the aqueous equilibrium [Nb(SO4)(OH)3(H2O)2] + HSO4⁻ + H⁺ ⇌ [NbO(HSO4)(SO4)(H2O)3] + H2O, ligand, in any protonation state: sulfate by DLPNO-CCSD(T)/CBS//B3LYP-D4 plus ωB97M-V/SMD solvation with no outer waters and a literature proton hydration energy (remark: not checked against measurements, and ωB97M-V/SMD's mean absolute error on binding constants is 9.3 log units) → log10 of the equilibrium constant at 25 °C 4.2
hexagonal lanthanum(III) oxide, Ti on the La site, charge 0, spin 1/2, about Cs symmetry, nucleus: La with 7 O at 2.34 to 2.73 Å, 3.42 Å from the atom with the most spin, mean of 2 alike by PBEsol on HSE06 geometries → net spin on the atom (in its Voronoi cell) 0.008 electrons
V_N–S pair near the SiO2/GaN heterointerface on the polar faces, Ga-face GaN(0001)/SiO2, interface no. 1, 1.3 Å on the GaN side by r2SCAN meta-GGA (remark: one site in one model; the defect moves or rebonds away from this site; includes a wider rearrangement of the stack; not checked against measurements) → binding energy (positive if bound) relative to a free S atom (charge 0 before and after) 4.83 eV, binding energy (positive if bound) relative to a free S atom (charge -1 before and after) 4.69 eV, binding energy (positive if bound) relative to a free S atom (Fermi level at the CBM of GaN) 4.89 eV
4H-carborundum, interstitial Rh atom, 4H polytype, charge 0, spin 1/2, about C1 symmetry, nucleus: C with 4 Si at 1.81 to 2.03 Å and 1 Rh at 2.18 Å, 3.34 Å from the atom with the most spin by HSE06 hybrid DFT → isotropic ¹³C hyperfine coupling a 2.44 MHz, axial ¹³C hyperfine coupling b (A∥ = a + 2b) 3.70 MHz, net spin on the atom (in its Voronoi cell) 0.035 electrons, net s spin on the atom (in its PAW sphere) 0.001 electrons, net p spin on the atom (in its PAW sphere) 0.018 electrons
amorphous phase of La2Hf2O7, reaction Hf-O + H2O → Hf-OH + H-O of one molecule with one Hf-O bond, one reaction site chosen for a low transition state: 2.03 Å bond, attacked Hf 6-fold coordinated by O, leaving O linked to 1 Hf and 3 La, making angles of 87°, 95° and 96° with the bond by PBE0-D3(BJ) on r2SCAN+rVV10 geometries (remark: a learned potential made the glass) → calculated gap of the cell at Γ (before the molecule comes) 6.05 eV
zincblende gallium(III) phosphide, antisite Ga on the P sublattice, charge -2, atom: P with 4 Ga at 2.33 to 2.39 Å, 3.9 Å from the defect by r2SCAN meta-GGA → Bader charge of P (ground state) -0.80 e, change in the Bader charge of P (from the perfect crystal) 0.00 e
sellaite (magnesium difluoride), interstitial Fe atom by DD-RSH-CAM (remark: a lower state may be missing; less sure for a partly filled d or f shell; the host's gap may be too wide; the guest may have taken a host atom's site; this method missed its lab check) → transition level above valence band (+3/+2) 6.44 eV, transition level below conduction band (+3/+2) 7.78 eV, transition level above valence band (+2/+1) 10.70 eV, transition level below conduction band (+2/+1) 3.51 eV, transition level above valence band (+1/-1) 11.78 eV, transition level below conduction band (+1/-1) 2.44 eV
fluorinated monoclinic HfO2(-111) with 18.3 × 10¹⁴ F atoms/cm², one impact of a neutral 50 eV Ar atom, incident at 75° from the normal, on a line that passes 0.66 Å from F 1.8 Å above the top and 1.29 Å from F 1.0 Å above the top, slab at 0 K by r2SCAN meta-GGA (remark: not checked against measurements; one trajectory, not a mean) → lasting energy change (of the relaxed slab and whatever left it, at rest, over the untouched slab and the free projectile) 1.37 eV
zinc-blende-structure ZnS(110), clean, etch step CHF3(g) → CHF2 (on 1 S) + F (on 1 Zn) (CHF3 breaking its C-F bond), 1.22 nm² surface cell by transition-state theory on rev-vdW-DF2//r2SCAN+rVV10 (remark: not checked against measurements) → log10 of the rate of crossing the barrier in s⁻¹ (from the gas at 1 Torr, per free site, 25 °C) -21.0, log10 of the rate of crossing the barrier in s⁻¹ (from the gas at 1 Torr, per free site, 250 °C) -11.2, log10 of the rate of crossing the barrier in s⁻¹ (from the gas at 1 Torr, per free site, 600 °C) -5.8, log10 of the rate constant of crossing the barrier in s⁻¹ (from the adsorbed state, 25 °C) -14.1, log10 of the rate constant of crossing the barrier in s⁻¹ (from the adsorbed state, 250 °C) -3.0
non-crystalline Ga-Zn oxide of metal composition Ga:Zn = 5:1, O atom (bonded to 3 Ga; 3.44 Å from the defect) at an O vacancy (charge +2; the missing O was bonded to 2 Ga and 1 Zn; nearest metals Ga at 1.8 Å, Zn at 2.4 Å, Ga at 2.5 Å, Ga at 3.2 Å and Ga at 3.5 Å) by r2SCAN meta-GGA (remark: such values missed their lab check; a learned potential made the glass) → quadrupole coupling C_Q of ¹⁷O 4.77 MHz, field-gradient asymmetry η 0.46
amorphous indium gallium zinc oxide with an atomic ratio of In:Ga:Zn = 4:2:3, In atom (with a share of the trapped electrons; neighbours O at 2.21, 2.25, 2.25 and 2.35 Å; nearest metal In at 2.86 Å; 1.75 Å from the defect) at an O vacancy (charge 0; the missing O was bonded to 2 In and 1 Zn; nearest metals In at 1.8 Å, Zn at 2.0 Å, In at 2.1 Å, In at 3.5 Å and Ga at 3.5 Å) by r2SCAN meta-GGA (remark: not checked against measurements; a learned potential made the glass; with the core hole its sign may differ) → initial-state In 1s binding-energy shift (relative to its element's mean in the defect-free film) 0.59 eV, initial-state In 1s binding-energy shift (relative to the same atom without the defect) 0.30 eV
elementary step Ir(CH2CHCH2)(CO)3* → Ir(CO)3* + CH2CHCH2* over Ir(111) in the presence of 5.6 preadsorbed CO species per nm², surface cell area 1.61 nm² by RPBE//rev-vdW-DF2 (remark: the barrier may be far too high, as the path may not begin at the reactant's lowest pose) → energy of the transition state relative to the gas-phase reactant 0.97 eV, energy of the transition state less that on the clean surface, both relative to the gas 1.81 eV
β-Si3N4(0001) with 6.0 NH2 and 6.0 NH per nm², band of the Si-N stretch of NH2 bonded to Hf and Si (one mode per cell) at the reacting site after the step N-H* + Hf(NMe2)4 → N-Hf(NMe2)3* + HNMe2, 1.5 nm² cell by DFT (PBEsol) (remark: the product may have lower forms) → mean length of the stretching bonds 1.766 Å
monoclinic zirconium oxide, Ge on the Zr site adjacent to Ge on the Zr site, charge +1, spin 1/2, about Ci symmetry, nucleus: Zr with 7 O at 2.03 to 2.44 Å, 3.92 Å from the atom with the most spin, mean of 2 alike by DD-PBE0 on HSE06 geometries → quadrupole coupling eQVzz/h of ⁹¹Zr -38.9 MHz, net spin on the atom (in its Voronoi cell) 0.000 electrons
HCHO adsorbed on Rh(111) precovered with 1.9 acac per nm², 1.57 nm² cell, acac: acetylacetonate by r2SCAN+rVV10//rev-vdW-DF2 (remark: the same calculation in rev-vdW-DF2 missed its lab check on clean surfaces; the slab's lower magnetic state isn't used; the clean surface's cell may differ in width) → change in adsorption energy from the clean surface (positive if weaker) 0.03 eV
bare β-Mo2N(001), etch step *NH2 + *NH → *N + NH3(g) (NH3 forming from NH2 and a neighbouring NH; once the site has reacted with 3 HBr), 1.44 nm² cell by r2SCAN+rVV10 (remark: not checked against measurements; its electronic state is in doubt; other bonds change too; r2SCAN+rVV10's magnetism here may be an artefact; the initial surface may have a lower form; the surface is metastable, as it has a lower form) → reaction energy (to the separated products) 1.50 eV, reaction energy (to the adsorbed products, before desorption) 0.32 eV
regular Si-O bond near the interface of HfO2/nitrided SiO2 on Si(001), 1.4 Å into the amorphous SiO2 from interface 2, the first interface of SiO2 with HfO2, total charge 0, reaction: Si-O + H2 → Si-H + H-O by HSE06 hybrid DFT (remark: one path at one site in one model; an end point may not be fully relaxed; the reactants have a lower arrangement; not checked against measurements) → energy of the initial state relative to the neutral site alone and H2 in the gas 0.20 eV
dissociation of adsorbed Si2H6 into 2 SiH3* on the Si-terminated (111) surface of C54-TiSi2 precovered with 1.7 C6H6 nm⁻², surface cell area 1.82 nm² by optB88-vdW//rev-vdW-DF2 (remark: the same calculation in rev-vdW-DF2 missed its lab check on clean surfaces' barriers; an adsorbed state may be short-lived; it may split as it lands; the saddle is mainly another motion than the bond's breaking; further bonds break past the saddle) → activation barrier from the adsorbed reactant 0.29 eV
Mo(110) (clean surface), Si atom (in C4H11NSi; bonded to 2 H and N, and to 3 Mo of the surface) of reacted SiH3(NEt2) (split into C4H11NSi (on Mo) and 2 × H (on Mo)), θ = 0.89 nm⁻² by RPBE ΔSCF on r2SCAN+rVV10 geometries (remark: its lab check passed, but had no case like this; other products may be lower) → core-level Si 2p3/2 binding energy (from the Fermi level, calibrated to one measured line) 100.11 eV
In-N bond breaking by HF2⁻(aq) in InN modeled as an InF2(H2O)-NHIn(OH)2(H2O) cluster, 3 added explicit waters, c(etchant) = 1 mol/L, via initial addition of the new group to the metal by PBE0-D3(BJ)/SMD//B3LYP-D4 (remark: this method missed its lab check; the change with temperature is unreliable; the metal has fewer neighbors than in many solids, so may react far more easily than its film; the metal may hold too few waters; ωB97M-V's barriers on metals are below measured ones; forms with a further bridge, which can be much lower, were left out) → log10 of the Eyring rate per bond in s⁻¹ (80 °C, 1 mol/L of etchant) 2.8
wurtzite BeO (P63mc), C on Be's site, charge -2, C relaxed off the site, like an interstitial beside a vacancy, no free-carrier scattering, 1e20 defects/cm³ by HSE06 (partly with r2SCAN force constants) + T-matrix and Boltzmann transport (remark: the same calculation in r2SCAN missed its lab check on dopants that give free carriers) → mean phonon-defect scattering rate from the mass change alone (3 THz) 0.0052 ns⁻¹, mean phonon-defect scattering rate from the mass change alone (4 THz) 0.017 ns⁻¹, mean phonon-defect scattering rate from the mass change alone (6 THz) 0.097 ns⁻¹, mean phonon-defect scattering rate from the mass change alone (8 THz) 0.38 ns⁻¹, mean phonon-defect scattering rate from the mass change alone (12 THz) 3.1 ns⁻¹, mean phonon-defect scattering rate from the mass change alone (16 THz) 3.2 ns⁻¹
(Li, Ta) co-doped layered hexagonal GaN with 8.33% Li and 8.33% Ta on the cation sites, layers held flat, zero external stress, random alloy modelled by one Ga40Li4Ta4N48 SQS by HSE06 on r2SCAN+rVV10 geometries (remark: not checked against measurements) → highest filled level relative to the wurtzite phase's (aligned at the anions) 0.32 eV, lowest empty level relative to the wurtzite phase's (aligned at the anions) 0.46 eV
reaction Ni(CH2CHCH2)(Cp)* → Ni(CH2CHCH)(Cp)* + H* on Ni-terminated δ-Ni2Si(100) (axes b < a < c) by harmonic transition-state theory on r2SCAN+rVV10//rev-vdW-DF2 (remark: the same calculation in rev-vdW-DF2 missed its lab check on barriers; an adsorbate's ring lies on the surface, and has nearly left its metal) → log10 of the forward rate constant in s⁻¹ (200 °C) 9.6, log10 of the forward rate constant in s⁻¹ (300 °C) 10.1, log10 of the forward rate constant in s⁻¹ (400 °C) 10.5, log10 of the backward rate constant in s⁻¹ (300 °C, per site at unit coverages) 10.1
zincblende gallium(III) arsenide (F-43m, No. 216), interstitial Au atom, charge +1, atom: Au with 3 Ga at 2.54 to 2.56 Å and 3 As at 2.55 Å, part of the defect by r2SCAN meta-GGA → Bader charge of Au (ground state) -0.32 e
amorphous Ga-Zn oxide (Ga:Zn = 2:1), O atom (bonded to 2 Ga and 1 Zn; 3.01 Å from the defect) at an O vacancy with one H 2.6 Å away (charge -1; as H on metal; the missing O was bonded to 3 Ga; the metals nearest to the vacant site are Ga at 1.4 Å, Ga at 1.6 Å, Ga at 2.2 Å, Ga at 3.4 Å and Zn at 3.4 Å) by HSE06 on r2SCAN geometries (remark: such values missed their lab check; a learned potential made the glass; metals trap two of the electrons) → quadrupole coupling C_Q of ¹⁷O 5.89 MHz
cyclo[C(CH3)(SiCl)CHCHCHCH] adsorbed on Si-terminated ZrSi2(021) (axes c < a < b) by rev-vdW-DF2 → shortest bond from adsorbate Si to surface Si 2.40 Å, shortest bond from adsorbate Si to surface Zr 2.69 Å, shortest bond from adsorbate C to surface Si 2.02 Å, shortest bond from adsorbate C to surface Zr 2.62 Å, shortest bond from adsorbate H to surface Zr 2.34 Å, longest C-C bond length within the adsorbate 1.53 Å
SnF4(001) slab, reaction Sn(C2H5)2* + 2 F* → Sn vacancy + SnF2(C2H5)2(g) at a top Sn atom (originally bonded to 6 F), 1.65 nm² surface cell by rev-vdW-DF2//r2SCAN+rVV10 (remark: not checked against measurements; a state may be metastable) → desorption energy of the etch product 2.55 eV
the aqueous cleavage of the Si-F bond of Si(OH)3-F by OH⁻, 6 further explicit waters, etchant at 1 mol/L, associative path by LC-ωPBE-D3(BJ)/SMD//B3LYP-D4 (remark: this method missed its lab check; the change with temperature is unreliable) → log10 of the Eyring rate per bond in s⁻¹ (80 °C, 1 mol/L of etchant) 3.5
one sulfur atom introduced into the amorphous TaN structure, in one cell, at the highest saddle of the easiest endless path, with nearby atoms N 1.65, Ta 2.42, Ta 2.59, Ta 2.60, Ta 2.67, Ta 2.86, Ta 3.05, Ta 3.07 Å away, without zero-point energy by r2SCAN meta-GGA (remark: not checked against measurements; the glass itself settled at a saddle, which makes this unsure; for H in metallic glasses such barriers are mostly above the measured ones; a learned potential made the glass) → activation energy of permeation (per atom, from triplet S2 gas) 2.61 eV
bixbyite indium sesquioxide (Ia-3, No. 206), Ga on the In site adjacent to W on the In site, charge +3, on the In site with 6 O at 2.13 to 2.23 Å, atom: W with 6 O at 1.85 to 2.11 Å, part of the defect by r2SCAN meta-GGA → Bader charge of W (ground state) 3.02 e
alpha-Al2O3 (R-3c), Ca on Al's site next to interstitial Cu, charge +2, spin 1, about C1 symmetry, nucleus: O with 1 Cu at 1.92 Å and 4 Al at 1.95 to 2.11 Å, 1.92 Å from the atom with the most spin by r2SCAN on HSE06 geometries (remark: in a test radical the isotropic part was over 25% off the all-electron value) → isotropic ¹⁷O hyperfine coupling a -22.3 MHz, axial ¹⁷O hyperfine coupling b (A∥ = a + 2b) -15.3 MHz
tetragonal rutile stannic oxide, Cd on the Sn site, most stable geometry for each charge state by HSE06 hybrid DFT (remark: the supercell may bias an open shell's anisotropy; not checked against measurements) → change in formation energy at a hydrostatic volume change of -1.5% (charge -1, Fermi level at the valence band top) 132 meV, change in formation energy at a hydrostatic volume change of +1.5% (charge -1, Fermi level at the valence band top) -152 meV, change in formation energy at -2% biaxial strain in the (001) plane (charge -1, Fermi level at the valence band top) 126 meV, change in formation energy at +2% biaxial strain in the (001) plane (charge -1, Fermi level at the valence band top) -296 meV, change in formation energy at -1% strain under uniaxial stress along [100] (charge -1, Fermi level at the valence band top) 22 meV, change in formation energy at +1% strain under uniaxial stress along [100] (charge -1, Fermi level at the valence band top) -27 meV